Computed values

[harmonic transition-state theory on rev-vdW-DF2] the reaction Ni(CH2CCH2)* → Ni* + CH2CCH2* on Si-terminated NiSi2(111) (remark: this method missed its lab check on barriers; the saddle has no imaginary mode on a rigid slab): log10 of the forward rate constant in s⁻¹ at 200 °C = 9.9, log10 of the forward rate constant in s⁻¹ at 300 °C = 10.4, log10 of the forward rate constant in s⁻¹ at 400 °C = 10.8, common logarithm of the rate constant of the back reaction in s⁻¹ per site, at 300 °C and unit coverages = 7.9
[harmonic transition-state theory on r2SCAN+rVV10//rev-vdW-DF2] elementary step SiH4* → SiH3* + H* on Cl-covered Mo(110) with 8.9 preadsorbed Cl atoms per nm², periodic surface cell of 1.12 square nanometres (remark: the same calculation in rev-vdW-DF2 missed its lab check on clean surfaces' barriers; an adsorbed state may be short-lived; it may split as it lands; the layer rearranges into a higher form than its reference, and a lower one may exist; the barrier may be far too high, as the top wasn't joined to the reactant; getting through the layer probably has a higher barrier; no saddle, as the path falls straight to the products): log10 of the forward rate constant in s⁻¹ at 200 °C = 8.4, log10 of the forward rate constant in s⁻¹ at 300 °C = 8.7, log10 of the forward rate constant in s⁻¹ at 400 °C = 8.9
[harmonic transition-state theory on RPBE//rev-vdW-DF2] elementary step Rh(CH2CHCH2)3* → Rh(CH2CHCH2)2* + CH2CHCH2* on Rh(111) at an O precoverage of 5.1 nm⁻², periodic surface cell of 1.57 square nanometres (remark: only an estimate, as no saddle converged; may be too fast, as any rise to the separated fragments isn't counted; the reactant is unbound in this method, so this means little): log10 of the forward rate constant in s⁻¹ at 200 °C = 5.6, log10 of the forward rate constant in s⁻¹ at 300 °C = 6.8, log10 of the forward rate constant in s⁻¹ at 400 °C = 7.7
[harmonic transition-state theory on r2SCAN+rVV10//rev-vdW-DF2] reaction between the adsorbates Al(CH3CH(CH2)CH3) and H that leaves one Al adatom and surface-bound CH3CH(CH3)CH3 on Al3Sc(111) terminated by aluminum and scandium (remark: the same calculation in rev-vdW-DF2 missed its lab check on barriers): log10 of the forward rate constant in s⁻¹ at 200 °C, per site at unit coverages = -8.1, log10 of the forward rate constant in s⁻¹ at 300 °C, per site at unit coverages = -4.4, log10 of the forward rate constant in s⁻¹ at 400 °C, per site at unit coverages = -1.8, common logarithm of the rate constant of the back reaction in s⁻¹ per site, at 300 °C and unit coverages = -2.4
[harmonic transition-state theory on rev-vdW-DF2] IrH(PF3)2* → Ir(PF3)2* + H* on Ir(111) (remark: this method missed its lab check on barriers): log10 of the forward rate constant in s⁻¹ at 200 °C = 11.5, log10 of the forward rate constant in s⁻¹ at 300 °C = 11.8, log10 of the forward rate constant in s⁻¹ at 400 °C = 12.0, common logarithm of the rate constant of the back reaction in s⁻¹ per site, at 300 °C and unit coverages = 12.0
[harmonic transition-state theory on rev-vdW-DF2] reaction Al(EtCp)Cl* → AlCl* + (EtCp)* on Al/Co-terminated CoAl(110) (remark: this method missed its lab check on barriers): log10 of the forward rate constant in s⁻¹ at 200 °C = 7.5, log10 of the forward rate constant in s⁻¹ at 300 °C = 8.5, log10 of the forward rate constant in s⁻¹ at 400 °C = 9.2, common logarithm of the rate constant of the back reaction in s⁻¹ per site, at 300 °C and unit coverages = 8.5
[harmonic transition-state theory on rev-vdW-DF2] the reaction Mo(N(CH3)2)2* → Mo(CH3NCH2)(N(CH3)2)* + H* on Mo/N-terminated β-Mo2N(001) (remark: this method missed its lab check on barriers; the barrier may be too low, as DFT didn't follow the whole path): log10 of the forward rate constant in s⁻¹ at 200 °C = 8.0, log10 of the forward rate constant in s⁻¹ at 300 °C = 8.9, log10 of the forward rate constant in s⁻¹ at 400 °C = 9.6, common logarithm of the rate constant of the back reaction in s⁻¹ per site, at 300 °C and unit coverages = 4.5
[harmonic transition-state theory on optB88-vdW//rev-vdW-DF2] the reaction CH3C(CH2)CH3* → CH3C(CH2)CH2* + H* on Ru/Si-terminated CsCl-type RuSi(110) (remark: the same calculation in rev-vdW-DF2 missed its lab check on barriers): log10 of the forward rate constant in s⁻¹ at 200 °C = 3.5, log10 of the forward rate constant in s⁻¹ at 300 °C = 5.1, log10 of the forward rate constant in s⁻¹ at 400 °C = 6.1, common logarithm of the rate constant of the back reaction in s⁻¹ per site, at 300 °C and unit coverages = 5.7, log10 γ at 300 °C, γ = reaction probability per gas-surface collision = -5.4
[harmonic transition-state theory on rev-vdW-DF2] the reaction cyclo[CH(SiI2)CHCHCHCH]* → cyclo[CH(SiI)CHCHCHCH]* + I* on Si-terminated Mo3Si(110) (remark: this method missed its lab check on barriers): log10 of the forward rate constant in s⁻¹ at 200 °C = 9.1, log10 of the forward rate constant in s⁻¹ at 300 °C = 9.7, log10 of the forward rate constant in s⁻¹ at 400 °C = 10.1, common logarithm of the rate constant of the back reaction in s⁻¹ per site, at 300 °C and unit coverages = 11.1
[harmonic transition-state theory on rev-vdW-DF2] elementary step Ru(C2H5)(CO)* + * → Ru(C2H5)* + CO* on Ru(10-15) (remark: this method missed its lab check on barriers): log10 of the forward rate constant in s⁻¹ at 200 °C = 11.6, log10 of the forward rate constant in s⁻¹ at 300 °C = 11.9, log10 of the forward rate constant in s⁻¹ at 400 °C = 12.1, common logarithm of the rate constant of the back reaction in s⁻¹ per site, at 300 °C and unit coverages = 10.1
[harmonic transition-state theory on optB88-vdW//rev-vdW-DF2] Nb(CH3)Cl(ads) → NbCl(ads) + CH3(ads) on NbSi2(10-12) with Si termination (remark: the same calculation in rev-vdW-DF2 missed its lab check on barriers): log10 of the forward rate constant in s⁻¹ at 200 °C = 7.6, log10 of the forward rate constant in s⁻¹ at 300 °C = 8.6, log10 of the forward rate constant in s⁻¹ at 400 °C = 9.3, common logarithm of the rate constant of the back reaction in s⁻¹ per site, at 300 °C and unit coverages = 3.7
[harmonic transition-state theory on rev-vdW-DF2] surface reaction Ni(CH2CHCH2)* → Ni(CH2CHCH)* + H* on the Ni-terminated δ-Ni2Si(100) surface (axes b < a < c) (remark: this method missed its lab check on barriers): log10 of the forward rate constant in s⁻¹ at 200 °C = 5.9, log10 of the forward rate constant in s⁻¹ at 300 °C = 7.1, log10 of the forward rate constant in s⁻¹ at 400 °C = 8.0, common logarithm of the rate constant of the back reaction in s⁻¹ per site, at 300 °C and unit coverages = 10.6
[harmonic transition-state theory on rev-vdW-DF2] the reaction TiCp(NH)Cl* → TiCp(NH)* + Cl* on N/Ti-terminated TiN(100) (remark: this method missed its lab check on barriers): log10 of the forward rate constant in s⁻¹ at 200 °C = 1.7, log10 of the forward rate constant in s⁻¹ at 300 °C = 3.7, log10 of the forward rate constant in s⁻¹ at 400 °C = 5.1, common logarithm of the rate constant of the back reaction in s⁻¹ per site, at 300 °C and unit coverages = 10.3
[harmonic transition-state theory on rev-vdW-DF2] the reaction PF* → F* + P* on Al/Ir-terminated IrAl(110) (remark: this method missed its lab check on barriers; an adsorbate has partly split; the saddle has no imaginary mode on a rigid slab; the saddle is mainly another motion than the bond's breaking): log10 of the forward rate constant in s⁻¹ at 200 °C = 10.8, log10 of the forward rate constant in s⁻¹ at 300 °C = 11.1, log10 of the forward rate constant in s⁻¹ at 400 °C = 11.4
[harmonic transition-state theory on optB88-vdW//rev-vdW-DF2] reaction TiCpCl2* → TiCl2* + (Cp)* on Si-terminated C49-TiSi2(021) (axes a < c < b) (remark: the same calculation in rev-vdW-DF2 missed its lab check on barriers; the surface itself rearranges; a much lower path may exist; DFT didn't follow the whole path): log10 of the forward rate constant in s⁻¹ at 200 °C = -5.9, log10 of the forward rate constant in s⁻¹ at 300 °C = -2.5, log10 of the forward rate constant in s⁻¹ at 400 °C = -0.1
[harmonic transition-state theory on r2SCAN+rVV10//rev-vdW-DF2] the reaction cyclo[CH2CH2CH2CH2CH2CH]* → cyclo[CH2CH2CH2CH2CHCH]* + H* on Ni(111) (remark: the same calculation in rev-vdW-DF2 missed its lab check on barriers): log10 of the forward rate constant in s⁻¹ at 200 °C = 10.7, log10 of the forward rate constant in s⁻¹ at 300 °C = 11.1, log10 of the forward rate constant in s⁻¹ at 400 °C = 11.4, common logarithm of the rate constant of the back reaction in s⁻¹ per site, at 300 °C and unit coverages = 6.3